Computed values

hydroxyl-covered α-Al2O3(0001) bearing 5.1 bridging and 5.1 terminal OH per nm², surface O atom (bonded to 3 Al; accepting an H bond from O; 2.4 Å below the adsorbate-free surface's top heavy atom) beside reacted SiMe3Cl (split into C3H9Si (on O) and Cl (on Al)), surface coverage 0.73 nm⁻²
functional: r2SCAN+rVV10
remark: other products may be lower
shortest bond length O-Al: 1.77 Å
longest bond length O-Al: 1.90 Å
hydrogen-bond length from H to its acceptor (accepted from O): 1.57 Å